Calculations on an extra B atom in amorphous TaB2 (relaxed from the largest voids, mean over sites) with r2SCAN (remark: a learned potential made the glass) yield a QB(B) at the TS of the lowest-Ea hop of -0.43 e, a volume of the Bader basin of B at the easiest hop's saddle of 8.2 Å3, a B magmom at the transition state of the easiest hop of 0 μB and a distance from B to its nearest atom at the easiest hop's saddle of 1.67 Å. With HSE06 on r²SCAN geometries, we obtain for an O atom (neighbours Ga at 1.78 Å (which has 4 O), Ga at 1.83 Å (6 O); 3.28 Å from the defect) at an O vacancy holding one H (charge +1; as H on metal; the missing O was bonded to 3 Ga; nearest metals Ga at 1.6 Å, Ga at 1.9 Å, Ga at 3.0 Å, Ga at 3.2 Å and Ga at 3.6 Å) in amorphous Ga-Zn-O with Ga:Zn = 5:1 (remark: such values missed their lab check; a learned potential made the glass; includes a lasting rearrangement of the glass; the sign means little, as η is near 1) a ¹⁷O quadrupolar coupling constant C_Q of -4.46 MHz and a ηQ of 0.92. With PBEsol, we obtain for the band of the antisymmetric Si-C stretch of CH3 bonded to Si (mixed with the rock of CH3 bonded to Si; one mode per cell) at the reacting site after the step O-H* + SiMe3(NMe2) → O-SiMe3* + HNMe2 on dimerized Ge(100)-(2×1) slab with one Ge–OH and one Ge–H bond per dimer (all Ge–OH on the same side of the row) (lateral cell size 1.3 nm²) (remark: not checked against measurements; the product may have lower forms) an infrared intensity per cell for polarization perpendicular to the surface of 0.1 km/mol. With DD-PBE0 on HSE06 geometries, we obtain for the Al–Ge complex (AlY–GeY) in C-type Y2O3 (charge 0, spin 1/2, on the Y site with 6 O at a mean 2.28 Å and the Y site with 6 O at a mean 2.28 Å, about C1 symmetry, nucleus: O with 3 Y at 2.16 to 2.23 Å, 2.63 Å from the atom with the most spin) (remark: this charge is never the stable one) a ¹⁷O hyperfine coupling (Axx + Ayy + Azz)/3 of -41.1 MHz, an anisotropic ¹⁷O hyperfine coupling constant b (A∥ = a + 2b) of -9.68 MHz, a quadrupolar coupling constant χ of oxygen-17 of -1.91 MHz and a Voronoi spin population of the atom of 0.074 electrons. Calculations on Sn_In + F near the interface of amorphous HfO2 on amorphous In2O3 (a-In2O3 side of interface 1, d = 6.6 Å) with HSE06 (remark: one site in one model; includes a wider rearrangement of the stack; not checked against measurements) yield an energy required to remove the F atom to a free atom, with the Fermi level at the CBM of amorphous In2O3 of 2.65 eV. With ωB97M-V/C-PCM//B3LYP-D4, we obtain for Si–H bond cleavage by aqueous H3PO4 in Si(OSiH3)3-H (a cluster model of the native oxide on Si) (associative attack at 1 molar etchant, with 3 more water molecules included explicitly) (remark: this method missed its lab check) a free energy ΔG of the reaction intermediate referenced to infinitely separated reactants (adduct, 25 °C) of 56.2 kJ/mol. With binary-encounter-Bethe (BEB) theory on G0W0 levels//ωB97X-D3(BJ), we obtain for gaseous Mo(CO)5(PMe3) (name: pentacarbonyl(trimethylphosphine)molybdenum) (remark: not checked against measurements) a Maxwellian EII rate coefficient at kT_e = 2 eV of 1.7e-15 m³/s, a Maxwellian EII rate coefficient at kT_e = 3 eV of 9.4e-15 m³/s, a Maxwellian EII rate coefficient at kT_e = 5 eV of 5e-14 m³/s and a Maxwellian EII rate coefficient at kT_e = 10 eV of 2.4e-13 m³/s. Calculations on Ga on In's site next to a vacancy of In in bixbyite In2O3 in Ia-3 (on the In site with 6 O neighbours at a mean 2.19 Å and the In site with 6 O neighbours at a mean 2.19 Å, net spin 2 μB at charge +1 and 1 μB at charge 0) with HSE06 (remark: the same atoms are lower as another defect) yield a (+/0) defect level above the top of the valence band of 0.83 eV and a (+/0) defect level below the bottom of the conduction band of 1.78 eV. With RPBE//rev-vdW-DF2, we obtain for the reaction H2* → 2 H* on Al-terminated NiAl(100) an activation energy from the adsorbed reactant of 0.32 eV and an ETS relative to the gas-phase reactant of 0.32 eV. Calculations on a neutral In atom on Ga's site in clean GaAs(001)-c(4×4)β, strained by +3.0% in its plane (1.35 nm² cell) with ωB97M-V//r²SCAN+rVV10 (remark: r2SCAN+rVV10 missed its lab check) yield an energy change on moving the solute from the ninth to the third atomic layer (negative if favourable) of -0.27 eV, a ΔE_seg, 9th → 5th atomic layer (< 0 if favourable) of -0.06 eV and an energy change on moving the solute from the ninth to the seventh atomic layer (negative if favourable) of -0.06 eV. With HSE06, we obtain for the Mg–Ti complex (MgHf–TiHf) in monoclinic HfO2 (lowest-energy structure taken separately for each charge) (remark: not checked against measurements) an Ω_rel for q = -2 with EF at the valence-band maximum of -2.9 Å3, a relaxation volume in charge state -2 with the Fermi level at the conduction band minimum of -3.0 Å3, a strain derivative of the defect formation energy, dE_f/dε, for biaxial tension in the (001) plane, q = -2, EF at the VBM of 43 meV/% and a formation energy change per unit tensile strain under [100] uniaxial stress, q = -2, EF at the valence band maximum of -56 meV/%. With PBEsol, we obtain for O diffusion along the coincidence interface of Cu(111) with N-terminated WC-type TaN(0001) (matched at 4:3 surface cells, rotated by 30°, TaN strained by -0.6% and -0.6%) (remark: the same calculation in r2SCAN missed its lab check; an idealized interface) a ΔE_seg (reference: most stable solute site in bulk Cu, negative = segregation favored) of -0.26 eV. With r2SCAN, we obtain for an O atom (neighbours Ga at 1.87 Å (which has 4 O), Ga at 2.02 Å (3 O), In at 2.10 Å (5 O), In at 2.34 Å (6 O); 2.65 Å from the defect) at an O vacancy holding two H (charge 0; as two H on metals; the missing O was bonded to 2 Ga; nearest metals Ga at 1.7 Å, Ga at 1.9 Å, Ga at 2.6 Å, In at 3.4 Å and In at 3.5 Å) in amorphous In-Ga-O with In:Ga = 1:2 (remark: such values missed their lab check; a learned potential made the glass; includes a lasting rearrangement of the glass) a ¹⁷O quadrupolar coupling constant C_Q of 3.12 MHz and a ηQ of 0.63. Calculations on an In atom (with a share of the trapped electrons; neighbours O at 2.14, 2.25, 2.26 and 2.27 Å; nearest metal In at 3.03 Å; 3.35 Å from the defect) at interstitial H (charge -1; as a hydroxyl; nearest metals Zn at 2.5 Å, In at 2.6 Å, In at 2.6 Å, In at 2.7 Å and In at 3.1 Å) in amorphous In-Zn oxide (In:Zn = 5:1) with HSE06 ΔSCF on r²SCAN geometries (remark: not checked against measurements; a learned potential made the glass; it may ionize in a larger cell; metals trap two of the electrons, and in HSE06 such forms are almost never as stable as charge +1; includes a lasting rearrangement of the glass; without the cell's charged background, about 0.2 eV higher per unit of positive charge) yield a core-electron binding energy shift ΔCEBE of In 3d from the In mean in the defect-free film of -0.59 eV. Calculations on S on a lattice site (SC) in diamond (C) (M_tot = 0 μ_B at q = 0, M_tot = 1 μ_B at q = -1) with DD-r²SCAN + one-dimensional multiphonon theory with HSE06 coupling (remark: a lower electronic state was found; from an extrapolated curve; such values missed their lab check badly, and real capture can be far faster) yield a σn(T = 300 K) for direct multiphonon capture of an electron at a defect of charge 0 of 4.9e-15 cm². Calculations on the As–H complex (As_B–H_i) in cubic BAs in F-43m, No. 216 (charge +1, atom: As with 3 B at 2.04 to 2.06 Å and 1 As at 2.35 Å, bonded to the defect's own As) with r²SCAN ΔSCF (remark: such values missed their lab check; one k-point can split like atoms by about 0.3 eV) yield a ΔEB(As 3d) relative to the perfect crystal of 0.80 eV, an As 3d initial-state CLS vs. defect-free bulk of 0.92 eV and a final-state contribution to the As 3d core-level shift relative to the perfect crystal of -0.12 eV. With r²SCAN molecular dynamics, we obtain for the recoil ejection of S from the surface of S/Mo(110) at a coverage of 7.2 atoms/nm² (individual trajectory of sulfur recoiling perpendicularly outward from 0.01 Å below the slab's highest atom, initial kinetic energy 6.345 eV, 4 S–Mo bonds to the surface, 0 K, 0.84 nm² cell) a maximum attractive force on the departing S atom of 4.14 eV/Å, an upward shift of the sulfur atom where the force is largest of 0.70 Å, an outgoing angle θ_out measured from the normal as the S gets clear of the surface of 5 deg, a lateral kinetic energy of the S atom as it clears the surface of 0.00 eV, an E_kin of the slab at the instant the ejected S clears the surface of 0.18 eV and a largest substrate-atom displacement u_max at the instant the emitted S gets clear of 0.18 Å. Calculations on an O atom (bonded to 1 Ga and 2 Zn; 2.89 Å from the defect) at an O vacancy holding two H (charge +2; as one H on metal and a hydroxyl; the missing O was bonded to 1 Ga and 3 Zn; nearest metals Zn at 1.7 Å, Zn at 2.0 Å, Zn at 2.9 Å, Ga at 3.0 Å and Zn at 3.1 Å) in amorphous Ga-Zn oxide (Ga:Zn = 1:2) with r2SCAN (remark: not checked against measurements; a learned potential made the glass; includes a lasting rearrangement of the glass; without the cell's charged background, about 0.2 eV higher per unit of positive charge; with the core hole its sign may differ) yield an initial-state ΔBE(O 1s) vs. the O mean in the defect-free film of -0.21 eV and an O 1s binding energy shift in the initial-state approximation, relative to the same atom without the defect of 0.19 eV. With r²SCAN+rVV10, we obtain for free-standing SnO2 in the rutile structure (P42/mnm, (110) slab, thickness = 6 cation layers) (p(2×1), clean surfaces, 2 substitutional Al at Sn sites with 1 O vacancy per 43 Å² cell, dopants in the middle of the film) (remark: not checked against measurements) a layer-resolved mean bond-vector change on doping, cation layer 1 from either surface, face-averaged of 0.03 Å, a layer-resolved mean bond-vector change on doping, cation layer 2 from either surface, face-averaged of 0.05 Å and a layer-resolved mean bond-vector change on doping, cation layer 3 from either surface, face-averaged of 0.31 Å. With r²SCAN on HSE06 geometries, we obtain for Si-site Nb (NbSi) in 4H-SiC (4H polytype, charge 0, spin 1/2, on the quasi-cubic site of Si, about C1 symmetry, nucleus: Si with 4 C at 1.85 to 1.89 Å, 3.11 Å from the atom with the most spin) (remark: not fully relaxed; the isotropic part lacks core polarization) an A_iso(²⁹Si) of -51.8 MHz and an anisotropic part b of the silicon-29 hyperfine interaction (where A∥ = a + 2b) of -2.10 MHz. With r2SCAN, we obtain for Al-site Rh (Rh_Al) in V2AlC in P6_3/mmc, No. 194 (remark: not checked against measurements) a solution energy of Rh relative to bulk Rh and bulk Al of 0.19 eV. Calculations on a Ga atom (bonded to 4 O; 2.86 Å from the defect) at an O vacancy with one H 2.5 Å away (charge -1; as H on metal; the missing O was bonded to 1 Ga and 2 Zn; the metals nearest to the vacant site are Ga at 1.6 Å, Zn at 1.7 Å, Zn at 2.2 Å, Ga at 2.9 Å and Ga at 3.3 Å) in amorphous Ga-Zn-O with Ga:Zn = 1:1 with LAK on r²SCAN geometries (remark: such values missed their lab check; a learned potential made the glass; metals trap two of the electrons; the sign means little, as η is near 1) yield a ⁷¹Ga quadrupolar coupling constant C_Q of 22.2 MHz. Calculations on a 7-cation-layer (11-20) free-standing slab of La2O3 in the hexagonal P-3m1 phase (indices in the a, b, c = 3.9, 3.9, 6.1 Å setting, adsorbate-free) with one-shot HSE06 on r²SCAN+rVV10 orbitals and geometries (remark: not checked against measurements; the k-mesh can miss a band edge) yield an energy from the valence band maximum to the vacuum level (average of both surfaces) of 4.79 eV, an E_vac − E_CBM averaged over both faces of 0.85 eV and a calculated band-gap energy (counting any surface states) of 3.94 eV. Calculations on one impact of a neutral 25 eV Ar atom on NH2/NH-bearing β-Si3N4(0001) (6.0 and 6.0 per nm² respectively) after 6.0 exchanges per nm² of NH2 for Cl (impinging normally, impact parameters 0.08 Å (H, 0.7 Å above the top) and 0.49 Å (N, 0.1 Å below the top), slab 0 K, at the peak-force instant for the projectile) with PBEsol on r²SCAN geometries (remark: not checked against measurements; one trajectory, not a mean) yield a potential energy relative to the slab at rest and the projectile at infinity of 10.94 eV. Calculations on an N atom (in C6H18HfN3; bonded to 2 C and Hf; accepting an H bond from N; one of 3 alike) of the adsorbed product of the step N-H* + Hf(NMe2)4 → N-Hf(NMe2)3* + HNMe2 on θ-TaN(0001), with a full layer of NH in the places of the next N (1.12 nm⁻² coverage) with r²SCAN+rVV10 (remark: an idealized termination; the program warned about the relaxation's electronic state; the product may have lower forms) yield a minimum N–C bond length of 1.44 Å, a max. N-C bond distance of 1.45 Å, a d(N–Hf) of 2.10 Å, a H-to-acceptor distance in the hydrogen bond received from nitrogen of 2.17 Å and a z coordinate relative to the highest non-hydrogen atom of the slab without adsorbate of 2.7 Å. With r²SCAN+rVV10, we obtain for the band of the In-O stretch of OH bonded to Al and In (mixed with the skeletal bend at Al bonded to two C and two O; one mode per cell) at the reacting site after the step O-H* + AlMe3 → O-AlMe2* + CH4 on a-InGaZnO4 surface at a coverage of 6.9 OH/nm² (lateral cell size 1.2 nm²) (remark: such values missed their lab check in r2SCAN+rVV10; one small patch, and a learned potential made the glass; the product may have lower forms) a harmonic wavenumber of 364 cm⁻¹. With PBEsol on r²SCAN geometries, we obtain for Sc on Cu's site in Cu in Fm-3m (remark: not checked against measurements) an E_sol(Sc) vs. bulk Sc of -0.19 eV. With r2SCAN, we obtain for an O atom (bonded to 3 In and 1 Ga; 2.79 Å from the defect) at an O vacancy holding one H (charge -1; as H on metal; the missing O was bonded to 1 In and 2 Ga; nearest metals Ga at 1.6 Å, In at 1.7 Å, Ga at 2.1 Å, In at 3.5 Å and In at 3.6 Å) in amorphous In-Ga-Zn-O (In:Ga:Zn = 4:1:1) (remark: such values missed their lab check; a learned potential made the glass; it may ionize in a larger cell; metals trap two of the electrons, and in HSE06 such forms are almost never as stable as charge +1) a ¹⁷O quadrupolar coupling constant C_Q of -1.24 MHz and a ηQ of 0.68. Calculations on diffusion of the interstitial O along the coincidence interface of tetragonal MoSi2(110) with Ti-terminated TiN(111) (4:9 heterointerface supercell, azimuthal angle 0.1°, misfit strain of 0.9% and 0.6% accommodated in TiN) with RPBE (remark: the same calculation in r2SCAN missed its lab check; an idealized interface) yield a [-111] migration barrier of 1.49 eV, an Em (in-plane, ⊥ [-111]) of 1.49 eV, a lowest-direction migration energy relative to bulk of 0.68 eV and a migration barrier in the easiest direction minus the bulk's, plus the segregation energy of -2.76 eV. Calculations on Zn solute in NbC in Fm-3m, No. 225 (element-rich limits at μi = μi(pure element) or where a vacancy formation energy reaches zero, other compounds neglected) with optB86b-vdW on r²SCAN geometries (remark: the same calculation in r2SCAN missed its lab check; this route is in doubt) yield an equilibrium activation energy for diffusion by the Nb vacancy mechanism, relative to its most stable site (Nb-rich limit) of 7.93 eV, an equilibrium activation energy for diffusion by the C vacancy mechanism, relative to its most stable site (Nb-rich limit) of 3.01 eV, an equilibrium activation energy for diffusion by the Nb vacancy mechanism, relative to its most stable site (C-rich limit) of 7.80 eV and an equilibrium activation energy for diffusion by the C vacancy mechanism, relative to its most stable site (C-rich limit) of 3.38 eV. Calculations on a single Fe adatom at a close-packed step on the Au(100) surface with transition-state theory on PBEsol with r²SCAN+rVV10's prefactor (remark: the same calculation in r2SCAN+rVV10 missed its lab check on barriers) yield a hop frequency per pathway for crossing the descending step at 25 °C of 1.7e-10 s⁻¹, a hop frequency per pathway for crossing the descending step at 100 °C of 5.5e-06 s⁻¹, a hop frequency per pathway for crossing the descending step at 250 °C of 0.79 s⁻¹ and a hop frequency per pathway for crossing the descending step at 400 °C of 570 s⁻¹. With LC-ωPBE-D3(BJ)/SMD//B3LYP-D4, we obtain for OH⁻ attack on a Ge(OH)3-OGe(OH)3 cluster representing GeO2 with Ge–O bond rupture in aqueous medium (1 extra explicit H2O, 1 M etchant, associative mechanism) (remark: this method missed its lab check; with so few waters the barrier may be far off) an activation free energy at 25 °C (largest rise from the reactants or any earlier minimum) of 36.0 kJ/mol and a log10 of the Eyring rate constant per bond (s⁻¹) at 25 °C and 1 M etchant of 6.5.